Calculated properties

β-Si3N4 [P63/m], Al on Si's site, charge 0, spin 1/2, about Cs symmetry, nucleus: N with 3 Si at 1.74 to 1.76 Å, 2.82 Å from the atom with the most spin, mean of 2 alike
functional: DD-PBE0 on HSE06 geometries
isotropic ¹⁴N hyperfine coupling a: 7.18 MHz
axial ¹⁴N hyperfine coupling b (A∥ = a + 2b): 6.17 MHz
quadrupole coupling eQVzz/h of ¹⁴N: -1.29 MHz
net spin on the atom (in its Voronoi cell): 0.108 electrons